First-principles data

When antipolar orthorhombic (Pbca) HfO2 with Sc on 6.25% of the cation sites and compensating vacancies on 1.56% of the O sites (clamped to the polar phase's (001) plane at 0% biaxial strain, in its own lowest orientation, one quasi-random Hf30Sc2O63 cell) is calculated with HSE06 on r2SCAN+rVV10 geometries (remark: not checked against measurements), the highest occupied electronic level measured from that of the polar Pca2_1 film, with energies lined up at the anions is -0.10 eV and the conduction-band offset relative to the polar Pca21 film (anion-aligned) is -0.04 eV. When polar orthorhombic (Pca21) Hf0.5Zr0.5O2 with Al on 6.25% of the cation sites and Ta on 6.25% of the cation sites (clamped to the polar phase's (001) plane at -2% biaxial strain, in its own lowest orientation, one quasi-random Hf14Zr14Al2Ta2O64 cell) is calculated with HSE06 on r2SCAN+rVV10 geometries (remark: not checked against measurements), the highest occupied electronic level measured from that of the polar Pca2_1 film, with energies lined up at the anions is -0.06 eV and the conduction-band offset relative to the polar Pca21 film (anion-aligned) is -0.03 eV.